Task: estimate the r²SCAN result for an O atom (bonded to 1 In and 3 Zn; 3.30 Å from the defect) at interstitial H (charge -1; as a hydroxyl; nearest metals Ga at 2.4 Å, Zn at 2.6 Å, In at 2.8 Å, Ga at 3.1 Å and Zn at 3.3 Å) in amorphous form of InGaZnO4 (remark: not checked against measurements; a learned potential made the glass; metals trap two of the electrons, and in HSE06 such forms are almost never as stable as charge +1; includes a lasting rearrangement of the glass; without the cell's charged background, about 0.2 eV higher per unit of positive charge; with the core hole its sign may differ).
Answer: initial-state O 1s binding-energy shift (relative to its element's mean in the defect-free film) -0.04 eV and initial-state O 1s binding-energy shift (relative to the same atom without the defect) 0.03 eV